| crystal | case | theory | remark | core-level Ir 4f7/2 binding energy (from the Fermi level, calibrated to one measured line) [eV] | core-level Ir 4f7/2 binding-energy shift (relative to the substrate's own line) [eV] |
|---|---|---|---|---|---|
| (111) surface of iridium with 25% of its fcc hollows occupied by oxygen in a 2×2 superstructure | surface Ir atom (bonded to 9 Ir, and to S of the adsorbate; 1.1 Å below the adsorbate-free surface's top heavy atom) beside reacted SOCl2 (split into ClOS (on Ir and O) and Cl (on Ir)), coverage = 0.98/nm2 | PBEsol ΔSCF on r2SCAN+rVV10 geometries | other products may be lower | 60.64 | -0.16 |